Formula & Case & Theory & Remark & Result \\
\hline
an O dangling bond (backed by one Si) near the interface of SiO2 on Si(001) under 1.5% biaxial tension & 5.4 Å into the amorphous SiO2 from interface 1, Fermi level at the VBM of Si, against H2 molecules & HSE06 & one site in one model; not checked against measurements & E$_f$ from the H-passivated site, q = 0 3.12 eV; E$_f$ from the H-passivated site, q = -1 2.94 eV \\
threefold-coordinated Si atom with one dangling bond and three C neighbours, near the interface between SiO$_2$ and the polar (0001) and (000-1) faces of 4H-SiC (model no. 3) & 0.7 Å into the 4H-SiC from interface 1, the Si face, (0001), of 4H-SiC against SiO2, Fermi level at the VBM of 4H-SiC, against H2 molecules & HSE06 & one site in one model; not checked against measurements & E$_f$ from the H-passivated site, q = +1 0.06 eV; E$_f$ from the H-passivated site, q = 0 1.61 eV; E$_f$ from the H-passivated site, q = -1 4.44 eV \\